DFT results

compound & space group & functional & elastic modulus C$_{44}$ [GPa] & VRH Poisson's ratio & aggregate compressional wave velocity V$_P$ [km/s] & polycrystalline transverse sound velocity [km/s] & elastic-constant Debye temperature T$_D$ [K] \\
\hline
tetragonal Ag$_2$ZnSnS$_4$ & I$\bar{4}$2m & r2SCAN & 16.77 & 0.381 & 4.179 & 1.833 & 217.0 \\